DFT results

[rVV10] CrS2 in R3m, #160, nanosheet, 3-layer (remark: doubtful): VBM depth below vacuum = 5.7 eV
[DFT-PBEsol] CaP4 in P2_1/c, #14, (010) slab, 10.3 Å thick: VBM depth below vacuum = 4.5 eV
[hybrid DFT (HSE06)] In2SiS3 in P-1, #2, nanosheet, 2-layer: VBM depth below vacuum = 5.2 eV
[r²SCAN+D3(BJ)-ATM] AcOBr in P4/nmm, (100) surface, 8.5 Å film: VBM depth below vacuum = 5.7 eV
[hybrid DFT (HSE06)] Sr3In2P4 in Pnnm, (001) surface, 4.3 Å film: VBM depth below vacuum = 4.2 eV
[HSEsol] CsLiCdO2 in P-1, (010) surface, 5.6 Å film: VBM depth below vacuum = 4.4 eV
[SOGGA] ordered Cd0.2Zn0.8S in Imm2, #44, (100) slab, 7.7 Å thick: VBM depth below vacuum = 6.0 eV
[HSE12] CaBiO2I in Cmcm, #63, (110) slab, 15.7 Å thick: VBM depth below vacuum = 6.2 eV
[HISS+SOC] ordered AgTe0.5S1.5 in Cc, #9, (010) slab, 17.0 Å thick: VBM depth below vacuum = 6.1 eV
[HSE03] TiSi2C3 in Imm2, #44, (100) slab, 9.4 Å thick: VBM depth below vacuum = 5.1 eV
[hybrid DFT (HSE06)] CaPtAs in Pmc2_1, #26, (110) slab, 11.7 Å thick: VBM depth below vacuum = 4.1 eV
[DFT-PBEsol] GdNbO4 in C2/c, #15, (110) slab, 9.6 Å thick: VBM depth below vacuum = 5.2 eV
[DFT (r2SCAN)] BeZn2Te3 in Imm2, #44, (100) slab, 10.4 Å thick: VBM depth below vacuum = 5.5 eV
[hybrid DFT (HSE06)] Rb2AgCl7 in C2/m, (010) surface, 10.3 Å film: VBM depth below vacuum = 7.7 eV
[DFT (r2SCAN)] Hf3TiS5Se3, nanosheet (remark: doubtful): VBM depth below vacuum = 6.1 eV
[hybrid DFT (HSE06)] rutile SnO2 in P42/mnm, (101) surface, 10.7 Å film: VBM depth below vacuum = 8.3 eV [lab value: SnO2 (P42/mnm): ionisation energy 8.6 eV]
[HSE12] Mg2Cd3SeTe4 in R3m, #160, (11-20) slab, 4.5 Å thick: VBM depth below vacuum = 6.3 eV
[HSE06+D3] RhBr3 in C2/m, sheet, 4 layers: VBM depth below vacuum = 7.1 eV
[DFT (r2SCAN)] BiAlO3, (100) film, about 8 Å thick (on the ordered crystal's own axes): VBM depth below vacuum = 5.8 eV
[rVV10] Sb2OS2 in Cmc21, (100) surface, 7.7 Å film (remark: doubtful: the cells may differ in a second way, such as a distortion that only some of them made, so their differences needn't come from the stated change): VBM depth below vacuum = 5.3 eV
[DFT-PBEsol] CsICl6 in R-3m, (11-20) surface, 5.0 Å film: VBM depth below vacuum = 7.3 eV
[r²SCAN+rVV10] MoSSe in Pnnm, #58, nanosheet, 3-layer: VBM depth below vacuum = 5.4 eV
[sX-LDA] CdTe in Pnma, #62, (100) slab, 14.1 Å thick: VBM depth below vacuum = 6.2 eV [lab value: CdTe (F-43m): ionisation energy 5.78 eV]
[hybrid DFT (HSE06)] AgBiSF2 in Cmcm, #63, (100) slab, 7.6 Å thick: VBM depth below vacuum = 6.9 eV
[DFT (LDA)] BeCdSe2 in I-42d, (110) surface, 8.0 Å film: VBM depth below vacuum = 6.1 eV
[DFT-PBEsol] PdSnSe4, neutral antisite selenium on the tin sublattice in a sheet, periodic cell with 36 atoms: VBM depth below vacuum = 5.6 eV
[hybrid DFT (HSE06)] ordered AlP0.6As0.4 in Cm, #8, (010) slab, 3.9 Å thick: VBM depth below vacuum = 6.4 eV
[AM05] Ge2Si in I4_1/amd, #141, (101) slab, d_slab = 7.7 Å, hydrogen termination: VBM depth below vacuum = 4.4 eV
[DFT (r2SCAN)] HfO2, (100) film, about 7 Å thick: VBM depth below vacuum = 6.1 eV
[AM05] YCuSe2 in P3m1, #156, (11-20) slab, 4.0 Å thick: VBM depth below vacuum = 5.1 eV
[hybrid DFT (HSE06)] Ag2S3 in Fdd2, #43, (100) slab, 15.0 Å thick: VBM depth below vacuum = 5.9 eV
[DFT (r2SCAN)] RbCl3 in P-1, (100) surface, 5.5 Å film: VBM depth below vacuum = 7.2 eV